Simulation summary

Q: What does DFT (r2SCAN) give for Ca3ZnO4 (#31)?
A: The ratio of bulk modulus to shear modulus is 3.09, the speed of sound (longitudinal) is 6.31 km/s, the transverse speed of sound is 3.00 km/s, the Debye sound velocity v_D is 3.37 km/s, the characteristic Debye temperature Θ is 406 K and the minimum lattice thermal conductivity κ_min is 1.1 W/m·K.

Task: estimate the DFT (r2SCAN) result for NdScNpO6 (#163).
Answer: electron effective mass 20.00 m_0

Q: What does r²SCAN shifted to the HSE06 gap give for CaCu3(P2O7)2 (P21/c)?
A: The n_b(589 nm) is 1.69, the refractive index (589 nm, nearly ⊥ bc plane) is 1.74 and the n (λ = 589 nm, E at 3° to c) is 1.75.

Q: What does r²SCAN+rVV10 give for C10H17AuCuN6O (#2)?
A: The ⟨V_Bader⟩(Cu) is 11.5 Å3, the ⟨V_Bader⟩(Au) is 20.4 Å3, the ⟨V_Bader⟩(C) is 9.7 Å3, the ⟨V_Bader⟩(O) is 16.3 Å3, the ⟨V_Bader⟩(N) is 17.2 Å3 and the ⟨V_Bader⟩(H) is 6.2 Å3.

Task: estimate the DFT (r2SCAN) result for Bi2MgO4 (#12).
Answer: electric field gradient V_zz at Bi -60.5 ×10²¹ V/m², EFG asymmetry (Bi) 0.37, magnitude of the Bi quadrupole coupling constant 618 MHz, highest NQR transition frequency for Bi 102 MHz, electric field gradient V_zz at Mg -2.12 ×10²¹ V/m² and EFG asymmetry (Mg) 0.76

Q: What does DFT (r2SCAN) give for Ta2Nb4Ga3C3 (#15)?
A: The electric field gradient V_zz at Ta is 8.19 ×10²¹ V/m², the EFG asymmetry (Ta) is 0.05, the magnitude of the Ta quadrupole coupling constant is 628 MHz and the highest NQR transition frequency for Ta is 135 MHz.

Task: estimate the DFT (r2SCAN) result for MgNb5O8 (#83).
Answer: interband imaginary permittivity ε″ at 0.5 eV 9.8, interband imaginary permittivity ε″ at 0.75 eV 5.1, interband imaginary permittivity ε″ at 1 eV 5.8, interband imaginary permittivity ε″ at 1.25 eV 5.5, interband imaginary permittivity ε″ at 1.5 eV 5.4 and interband imaginary permittivity ε″ at 2 eV 10

Task: estimate the DFT (r2SCAN) result for Mg5CdS6 (#12).
Answer: average net Bader charge per Mg atom 1.71 e, average net Bader charge per Cd atom 1.04 e and average net Bader charge per S atom -1.60 e

Q: What does DFT (r2SCAN) give for Sr2ZnZrS5 (#36)?
A: The magnitude of the Zr quadrupole coupling constant is 24.3 MHz and the highest NQR transition frequency for Zr is 7.05 MHz.

Task: estimate the DFT (r2SCAN) result for Co4Ni15Ga (#123).
Answer: ⟨V_Bader⟩(Co) 10.4 Å3, ⟨V_Bader⟩(Ni) 10.8 Å3 and ⟨V_Bader⟩(Ga) 10.9 Å3

Task: estimate the DFT (r2SCAN) result for MgIrPtIn (#216).
Answer: unscreened Drude ħω_p 5.53 eV, lowest bulk plasmon energy 15.96 eV, plasmonic quality factor −ε_1/ε_2 at 633 nm 0.31, solar absorptance at zero transmittance 38 %, luminous transmittance T_lum for a 10 nm thin film 32 % and ⟨ε_2^inter⟩ (800–2500 nm) 29

Task: estimate the DFT (r2SCAN) result for BaSnO3 (#166).
Answer: m* of holes parallel to the (001) plane 1.8 m_0 and c-axis hole effective mass 5.7 m_0